Computed values

When ordered AlP0.4As0.4Sb0.2 (space group I-4m2, #119) is calculated with r²SCAN, the effective mass of electrons is 0.37 mₑ.
When PdO2 (space group R-3m, #166) is calculated with LDA, the effective mass of electrons is 0.83 mₑ.
When GaAl6P4As3 (space group R3m, #160) is calculated with AK13, the effective mass of electrons is 0.46 mₑ.
When ZnBeS2 (space group Pmn21, #31) is calculated with r²SCAN, the effective mass of electrons is 0.39 mₑ.
We ran vdW-DF3-opt2 on ordered Cs1.5Rb0.5PdTe0.5Se1.5 (space group P1, #1) (remark: doubtful) and found that its effective mass of electrons is 0.75 mₑ.
We ran r²SCAN on In2BaO4 (space group Fd-3m, #227) and found that its effective mass of electrons is 0.31 mₑ.
We ran r²SCAN on SrBaNaO6I (space group F-43m, #216) and found that its effective mass of electrons is 0.50 mₑ.
When Cu2CdHfSe2Te2 (space group Fmm2) is calculated with r²SCAN, the effective mass of electrons is 0.61 mₑ.
When K2RbF3 (space group Immm, #71) is calculated with r2SCAN-L, the effective mass of electrons is 0.56 mₑ.
We ran r²SCAN on BaLi2Na2P2 (space group R-3m, #166) and found that its effective mass of electrons is 0.42 mₑ.
We ran r²SCAN on ordered ZrRhAs0.25P0.75 (space group P-43m, #215) and found that its effective mass of electrons is 0.42 mₑ.
When Sr2MnPbTe4 (space group P2/m) is calculated with PBEsol, the effective mass of electrons is 0.59 mₑ.
When MgCu2SiSeTe3 (space group Cm, #8) is calculated with HSE06, the effective mass of electrons is 0.17 mₑ.
We ran optB88-vdW on ordered RbCl0.25Br0.75 (space group Pm-3m, #221) and found that its effective mass of electrons is 0.38 mₑ.
We ran PBEsol+D3(BJ) on SnBiF5 (space group C2/c) and found that its effective mass of electrons is 0.51 mₑ.
We ran r2SCAN+rVV10 on ordered MgS0.2Se0.8 (space group Immm, #71) (remark: doubtful) and found that its effective mass of electrons is 0.31 mₑ.